DFT results

When ordered Sc0.25Al0.75N [P3m1, no. 156] ((0001) biaxial strain, ε = -1%) is calculated with DFT-PBEsol (remark: without LO-TO splitting), the highest zone-center phonon frequency is 805 cm-1.
We ran rVV10 on ordered GaTe0.25S0.75 [P3m1, no. 156] ((0001) biaxial strain, ε = -1.5%) (remark: without LO-TO splitting) and found that its highest zone-center phonon frequency is 326 cm-1.
When Fe2Pd4CuPt [Cmmm, no. 65] (at a pressure of 16 GPa) is calculated with EAM (force field) (remark: without LO-TO splitting), the highest zone-center phonon frequency is 282 cm-1.
We ran DFT-PBEsol on SrGaTaSe5 [C2/c, no. 15] (remark: without LO-TO splitting) and found that its highest zone-center phonon frequency is 293 cm-1.
We ran DFT-PBEsol on Li4HCl2Br [P2/m] (remark: without LO-TO splitting) and found that its highest zone-center phonon frequency is 715 cm-1.
We ran DFT-HSE06 on InGaAl2N3Sb [Pm, no. 6] (remark: without LO-TO splitting) and found that its highest zone-center phonon frequency is 828 cm-1.
We ran DFT-HSE06 on FrRbAg2Te2 [P-3m1, no. 164] (remark: without LO-TO splitting) and found that its highest zone-center phonon frequency is 127 cm-1.
When Al5N2P3 [R3m, no. 160] (-1.6% [11-20] uniaxial strain) is calculated with DFT-r2SCAN (remark: without LO-TO splitting), the highest zone-center phonon frequency is 751 cm-1.
We ran DFT-PBEsol on AgBF4 [Cmcm] (remark: without LO-TO splitting) and found that its highest zone-center phonon frequency is 1049 cm-1.
We ran rVV10 on Si2Te [Cmcm, no. 63] (at a pressure of 4 GPa) (remark: without LO-TO splitting) and found that its highest zone-center phonon frequency is 498 cm-1.
When Sc2InGaN4 [P4mm] is calculated with DFT-PBEsol (remark: without LO-TO splitting), the highest zone-center phonon frequency is 681 cm-1.
We ran DFT-HSE06 on KBiNb2O6 [P4mm, no. 99] (remark: without LO-TO splitting) and found that its highest zone-center phonon frequency is 612 cm-1.
When HfCrSi2C4 [P3m1, no. 156] (fixed HfTaSi2C4 cell) is calculated with MACE-MPA-0 (machine-learned potential) (remark: without LO-TO splitting), the highest zone-center phonon frequency is 616 cm-1.
When Ga4BAs4Sb [R3m, no. 160] is calculated with DFT-PBEsol (remark: without LO-TO splitting), the highest zone-center phonon frequency is 603 cm-1.
When SrPt2Au3 [P6/mmm, no. 191] is calculated with BEEF-vdW (remark: without LO-TO splitting), the highest zone-center phonon frequency is 176 cm-1.
We ran DFT-PBEsol on Ca4PbO5 [I4/m, no. 87] (remark: without LO-TO splitting) and found that its highest zone-center phonon frequency is 408 cm-1.
When Y4Sn2N [I4/mmm, no. 139] is calculated with PET-OMAD-S (machine-learned potential) (remark: without LO-TO splitting), the highest zone-center phonon frequency is 435 cm-1.
We ran optPBE-vdW on NbCd3 [Pm-3m, no. 221] (remark: without LO-TO splitting) and found that its highest zone-center phonon frequency is 175 cm-1.
When ZrNbAl4 [F-43m, no. 216] is calculated with PET-MAD-S 1.6 (machine-learned potential) (remark: without LO-TO splitting), the highest zone-center phonon frequency is 533 cm-1.
We ran DFT (LDA) on Na2PdH6 [Fm-3m] (remark: without LO-TO splitting) and found that its highest zone-center phonon frequency is 1983 cm-1.
When ordered PbZr0.5Ti0.5O3 [Cm, no. 8] is calculated with MACE-MPA-0 (machine-learned potential) (remark: without LO-TO splitting), the highest zone-center phonon frequency is 684 cm-1.
When Ga5AlN6 [Cmmm, no. 65] ((001) biaxial strain, ε = -2%) is calculated with DFT-PBEsol (remark: without LO-TO splitting), the highest zone-center phonon frequency is 665 cm-1.
We ran HISS on Zr3Cu [P4/mmm, no. 123] (remark: without LO-TO splitting) and found that its highest zone-center phonon frequency is 195 cm-1.
When Rb2KTlBr4 [P2/m, no. 10] is calculated with DFT (LDA) (remark: without LO-TO splitting), the highest zone-center phonon frequency is 130 cm-1.
When GdKO2 [R-3m] is calculated with DFT-r2SCAN (remark: without LO-TO splitting), the highest zone-center phonon frequency is 502 cm-1.
When AgAu5Ga2 [I4/mmm] is calculated with DFT-r2SCAN (remark: without LO-TO splitting), the highest zone-center phonon frequency is 166 cm-1.
We ran DFT-HSE06 on BaZn2GeGa [I4mm] (remark: without LO-TO splitting) and found that its highest zone-center phonon frequency is 191 cm-1.
We ran PET-MAD-S 1.6 (machine-learned potential) on Sn2Te5 [C2/m, no. 12] (remark: without LO-TO splitting) and found that its highest zone-center phonon frequency is 178 cm-1.
We ran DFT-PBEsol on CsCdP [P-6m2, no. 187] (remark: without LO-TO splitting) and found that its highest zone-center phonon frequency is 270 cm-1.
When gamma′-Ni3Al [Pm-3m, no. 221] (+2% strain along [001], no Poisson relaxation) is calculated with DFT-r2SCAN (remark: without LO-TO splitting), the highest zone-center phonon frequency is 334 cm-1.
We ran rev-vdW-DF2 on Ag2AuIn [P4/mmm] (remark: without LO-TO splitting) and found that its highest zone-center phonon frequency is 147 cm-1.
We ran DFT (LDA) on H2Sb2ZrO6 [P-3m1, no. 164] (remark: doubtful: it relaxed to a cell whose proportions differ from the given one's by over 8%; without LO-TO splitting) and found that its highest zone-center phonon frequency is 2003 cm-1.